{"formula": "gas-phase reaction GaH3(C2H4) → GaH3 + C2H4", "xc": "CCSD(T)//PBE0-D3(BJ)", "remark": "a ligand is only loosely held", "enthalpy of bond dissociation at 298 K [kJ/mol]": 34.1}
{"formula": "gas-phase reaction GaH2Ph → GaH2 + Ph", "xc": "PBE0-D3(BJ)", "remark": "not checked against measurements", "enthalpy of bond dissociation at 298 K [kJ/mol]": 352.4, "entropy of reaction, ΔS_rxn (T = 298 K, P = 1 bar) [J/(mol K)]": 166}